First-principles data

r2SCAN+D3(BJ) predicts that monoclinic KSbCl$_4$ in C2/m, monoclinic has a d$_{avg}$ (Cl site to first-shell neighbours) of 2.679 Å.
AM05 predicts that cubic Cr$_7$Sn in Pm-3, cubic has a density of electronic states g(E) within roughly 0.2 eV on either side of the Fermi level of 1.067 states/eV per atom.
DFT (r2SCAN) predicts that monoclinic YNbSe$_4$ in C2/c, monoclinic (biaxially strained by +2.25% in the (100) plane) has an average volume per atom of 25.6 Å3/atom.
DFT (r2SCAN) predicts that orthorhombic CoPdZrSi$_2$ in F222, orthorhombic (ordered variant in I-4m2) has a density of electronic states g(E) within roughly 0.4 eV on either side of the Fermi level of 0.596 states/eV per atom.
DFT (LDA) gives tetragonal Pd$_3$Ag$_2$ in P4/mmm, tetragonal (biaxially strained by -1% in the (001) plane) a density of electronic states g(E) within roughly 0.2 eV on either side of the Fermi level of 0.829 states/eV per atom.
r2SCAN+D3(BJ) predicts that monoclinic C$_5$H$_4$N$_2$O$_2$ in P2$_1$/m, monoclinic (at 1 GPa) (remark: without LO-TO splitting) has a highest optical phonon frequency at Γ of 3272 cm^-1.
SCAN+rVV10 predicts that trigonal TaWSSe$_3$ in P-3m1, trigonal (at 2 GPa) has a density of electronic states g(E) within roughly 0.4 eV on either side of the Fermi level of 0.317 states/eV per atom.
mBEEF predicts that Mn3Ge in Pm-3m has a magnetic moment per atom of 1.77 μB per atom. Experimentally, Mn3Ge (D0_22, I4/mmm) has a saturation moment per atom of 0.23 μB (298 K, composition Mn3.4Ge).